[HSE06] AgPb3SbTe5 [R3m]: calculated min. direct gap = 0.64 eV
[HSE06+D3] BaCuScTe3 [Cmcm]: calculated min. direct gap = 1.18 eV, theoretical density = 6.35 g/cc, decomposition energy (negative if stable) = -32 meV atom⁻¹
[HSE06] Cs2PdI4Br2 [Imm2]: calculated min. direct gap = 1.33 eV
[r²SCAN] BaCaCdBiAs [Cmc2_1]: calculated min. direct gap = 0.40 eV
[HSE06] Li4SiS4 [Pnma]: calculated min. direct gap = 4.39 eV
[HSE06] HgZnS2 [Pmc21]: calculated min. direct gap = 1.64 eV
[HSE06] K2Li3AlSe4 [C222]: calculated min. direct gap = 3.84 eV
[HSE06] Ba2YCl7 [P21/c]: calculated min. direct gap = 6.21 eV
[HSE06] KSrBiZrO6 [F-43m]: calculated min. direct gap = 3.33 eV, calculated fundamental gap including spin–orbit effects = 3.33 eV, theoretical density = 6.14 g/cc, decomposition energy (negative if stable) = 25 meV atom⁻¹
[HSE06] K2Pd3Te4 [Fddd]: calculated min. direct gap = 1.01 eV
[r²SCAN] post-perovskite calcium stannate: calculated min. direct gap = 3.33 eV
[r²SCAN] CsVF6 [R-3]: calculated min. direct gap = 3.75 eV